First-principles data

Task: estimate the r2SCAN+rVV10 result for one H2O molecule in glassy MgAl₂O₄ (lowest-energy interstitial site of one cell, centre 2.18 Å from the nearest pristine host atom, shortest contact with the host H···O 1.65 Å, static configuration) (remark: a learned potential made the glass; bonds of the glass change; for the intact gas, which may also react with the glass).
Answer: net molecular charge (Bader) -0.06 e, maximum intramolecular bond distance 1.007 angstrom, maximum atomic displacement of the glass 0.55 angstrom and E_strain (glass) 0.88 eV

Q: What does r2SCAN+rVV10 give for one triplet O2 molecule in amorphous Al2O3 (at one cell's lowest site, centred 2.31 Å from the nearest atom of the undisturbed glass, closest contact O to Al 2.39 Å, at rest) (remark: a learned potential made the glass; the search can miss sites where the gas takes an electron or reacts)?
A: The net molecular charge (Bader) is -0.20 e, the ratio of the molecule's spin magnetic moment to its gas-phase value is 0.92, the intramolecular bond distance is 1.234 angstrom, the maximum atomic displacement of the glass is 0.30 angstrom and the E_strain (glass) is 0.19 eV.

Q: What does r2SCAN+rVV10 give for one Cl2 molecule in non-crystalline SiO₂ with 1 mol of OH per 6 mol of Si (simulation cell Si₃₆O₇₅H₆) (lowest-energy interstitial site of one cell, centre 3.23 Å from the nearest pristine host atom, shortest contact with the host Cl···H 2.95 Å, static configuration) (remark: the glass is a bond-switching model)?
A: The net molecular charge (Bader) is 0.01 e, the intramolecular bond distance is 1.985 angstrom, the maximum atomic displacement of the glass is 0.10 angstrom and the E_strain (glass) is 0.01 eV.

Task: estimate the r2SCAN+rVV10 result for one triplet O2 molecule in glassy Zr₂Al₂O₇ (at one cell's bottleneck, in a ring of 4 Al, 3 Zr and 7 O atoms, centred 1.49 Å from the nearest atom of the undisturbed glass, closest contact O to Al 2.04 Å, at the transition state) (remark: a learned potential made the glass; bonds of the glass change; the search can miss sites where the gas takes an electron or reacts; for the intact gas, which may also react with the glass; the gas is partly an ion, which semilocal DFT favours; a lower path may be missing).
Answer: net molecular charge (Bader) -0.32 e, ratio of the molecule's spin magnetic moment to its gas-phase value 0.86, intramolecular bond distance 1.250 angstrom, maximum atomic displacement of the glass 1.62 angstrom and E_strain (glass) 3.41 eV

Task: estimate the r2SCAN+rVV10 result for one CO2 molecule in amorphous GeSe2 (at one cell's lowest site, centred 3.47 Å from the nearest atom of the undisturbed glass, closest contact O to Se 3.31 Å, at rest) (remark: a learned potential made the glass).
Answer: net molecular charge (Bader) -0.07 e, maximum intramolecular bond distance 1.171 angstrom, maximum atomic displacement of the glass 0.06 angstrom and E_strain (glass) 0.01 eV

Task: estimate the r2SCAN+rVV10 result for one N2 molecule in glassy CaMgSi₂O₆ (lowest-energy interstitial site of one cell, centre 2.45 Å from the nearest pristine host atom, shortest contact with the host N···O 2.63 Å, static configuration) (remark: a learned potential made the glass).
Answer: net molecular charge (Bader) -0.06 e, intramolecular bond distance 1.113 angstrom, maximum atomic displacement of the glass 0.29 angstrom and E_strain (glass) 0.17 eV

Q: What does r2SCAN+rVV10 give for one N2 molecule in Si₃₀B₈O₇₂ glass (a borosilicate with cation ratio B:Si = 4:15) (lowest-energy interstitial site of one cell, centre 3.22 Å from the nearest pristine host atom, shortest contact with the host N···O 3.06 Å, static configuration) (remark: the glass is a bond-switching model)?
A: The net molecular charge (Bader) is 0.00 e, the intramolecular bond distance is 1.112 angstrom, the maximum atomic displacement of the glass is 0.10 angstrom and the E_strain (glass) is 0.00 eV.

Task: estimate the r2SCAN+rVV10 result for one NH3 molecule in amorphous As2Se3 (at one cell's lowest site, centred 2.2 Å from the nearest atom of the undisturbed glass, closest contact N to As 2.38 Å, at rest) (remark: a learned potential made the glass; counted from a lower form of the glass).
Answer: net molecular charge (Bader) 0.10 e, maximum intramolecular bond distance 1.022 angstrom, maximum atomic displacement of the glass 2.51 angstrom and E_strain (glass) 0.25 eV

Q: What does r2SCAN+rVV10 give for one triplet O2 molecule in glassy La₂Si₂O₇ (energetically preferred site in one glass model, centered 2.81 Å from the nearest atom of the unperturbed network, closest approach O–O at 2.65 Å, guest at rest) (remark: a learned potential made the glass; the search can miss sites where the gas takes an electron or reacts)?
A: The net molecular charge (Bader) is -0.10 e, the ratio of the molecule's spin magnetic moment to its gas-phase value is 0.96, the intramolecular bond distance is 1.230 angstrom, the maximum atomic displacement of the glass is 0.15 angstrom and the E_strain (glass) is 0.04 eV.

Q: What does r2SCAN+rVV10 give for one HF molecule in SiO₂ (amorphous, ordinary density, from bond switching) (lowest-energy interstitial site of one cell, centre 2.6 Å from the nearest pristine host atom, shortest contact with the host H···O 1.66 Å, static configuration) (remark: the glass is a bond-switching model)?
A: The net molecular charge (Bader) is -0.04 e, the intramolecular bond distance is 0.955 angstrom, the maximum atomic displacement of the glass is 0.09 angstrom and the E_strain (glass) is 0.07 eV.

Q: What does r2SCAN+rVV10 give for one HF molecule in hybrid organosilica glass (SiCOH) with CH₂ substituted for one in four bridging oxygens (simulation cell Si₃₂C₁₆O₄₈H₃₂) (at one cell's bottleneck, in a ring of 11 Si, 5 C and 6 O atoms, centred 1.52 Å from the nearest atom of the undisturbed glass, closest contact F to H 2.17 Å, at the transition state) (remark: the glass is a bond-switching model)?
A: The net molecular charge (Bader) is -0.02 e, the intramolecular bond distance is 0.938 angstrom, the maximum atomic displacement of the glass is 1.22 angstrom and the E_strain (glass) is 0.19 eV.

Task: estimate the r2SCAN+rVV10 result for one NH3 molecule in a-SiCN:H (21 at.% H, Si₄₆N₃₂C₂₆H₂₈) (at one cell's bottleneck, in a ring of 10 Si, 6 C and 4 N atoms, centred 1.79 Å from the nearest atom of the undisturbed glass, closest contact H to N 1.85 Å, at the transition state) (remark: the glass is a bond-switching model; for the intact gas, which may also react with the glass).
Answer: net molecular charge (Bader) -0.03 e, maximum intramolecular bond distance 1.023 angstrom, maximum atomic displacement of the glass 1.37 angstrom and E_strain (glass) 0.54 eV

Q: What does r2SCAN+rVV10 give for one triplet O2 molecule in glassy GeS₂ (lowest-energy interstitial site of one cell, centre 3.28 Å from the nearest pristine host atom, shortest contact with the host O···Ge 3.02 Å, static configuration) (remark: a learned potential made the glass; the search can miss sites where the gas takes an electron or reacts)?
A: The net molecular charge (Bader) is -0.06 e, the ratio of the molecule's spin magnetic moment to its gas-phase value is 0.98, the intramolecular bond distance is 1.227 angstrom, the maximum atomic displacement of the glass is 0.14 angstrom and the E_strain (glass) is 0.01 eV.

Task: estimate the r2SCAN+rVV10 result for one N2 molecule in amorphous TiSi2O6 (at one cell's bottleneck, in a ring of 2 Ti, 4 Si and 6 O atoms, centred 1.89 Å from the nearest atom of the undisturbed glass, closest contact N to O 2.52 Å, at the transition state) (remark: a learned potential made the glass).
Answer: net molecular charge (Bader) -0.04 e, intramolecular bond distance 1.113 angstrom, maximum atomic displacement of the glass 0.77 angstrom and E_strain (glass) 0.42 eV

Task: estimate the r2SCAN+rVV10 result for one N2 molecule in glassy WO₃ (lowest-energy interstitial site of one cell, centre 2.98 Å from the nearest pristine host atom, shortest contact with the host N···O 2.84 Å, static configuration) (remark: a learned potential made the glass; its cells are open ones, with large voids).
Answer: net molecular charge (Bader) 0.00 e, intramolecular bond distance 1.111 angstrom, maximum atomic displacement of the glass 0.17 angstrom and E_strain (glass) 0.04 eV